{"formula": "Sc2GaN3", "sg": "C2/m", "xc": "DFT (r2SCAN)", "remark": "doubtful: it includes the strain energy of another functional's geometry", "energy relative to the ordered Immm structure [meV/atom]": -0.431}
{"formula": "tetragonal MnO₇Sr₂Ti₂", "sg": "P-42₁m", "xc": "DFT (r2SCAN)", "magnetic moment per atom [μB/atom]": 0.00}
{"formula": "cubic CMo", "xc": "CHGNet 0.3.0 (machine-learned potential)", "B0 [GPa]": 316}
{"formula": "monoclinic Au₂PdPt", "sg": "P2/m", "case": "+0.75% uniaxial strain along [100]", "xc": "DFT-PBEsol", "V/N [A^3/atom]": 15.8}
{"formula": "tetragonal FeGeNi₂", "sg": "P4/mmm", "case": "-1% biaxial strain in the (001) plane", "xc": "SevenNet-0 (machine-learned potential)", "remark": "not the ground state", "V/N [A^3/atom]": 11.6}
{"formula": "tetragonal AsNa₆PSe₈", "sg": "P-4", "case": "-0.75% biaxial strain in the (001) plane", "xc": "DFT-PBEsol", "out-of-plane strain normal to (001) [%]": 0.607}
{"formula": "tetragonal AlInSb₂", "sg": "P-4m2", "case": "-1% uniaxial strain along [100]", "xc": "PBE+D3(BJ)", "lowest optical phonon frequency at Γ (imaginary shown as negative) [cm⁻¹]": 47.15}
{"formula": "trigonal LaO₆SbTi", "sg": "P312", "xc": "DFT-PBE", "heat of formation [eV/atom]": -2.63}